Calculated properties

* tetragonal Pd2CuAu in P4/mmm, No. 123: r²SCAN ħω_p 6.38 eV, r.m.s. Fermi speed 7.02 ×10⁵ m/s, ρ_0λ product 9.48 ×10⁻¹⁶ Ω m², minimum plasma energy ħω_p 5.84 eV, largest principal value of ω_p 6.63 eV, best-axis ρλ 8.33 ×10⁻¹⁶ Ω m²
* orthorhombic SrSeO3 in Pnma, No. 62: r²SCAN average Bader volume per Sr atom 17.0 Å3, average Bader volume per Se atom 13.6 Å3, average Bader volume per O atom 15.3 Å3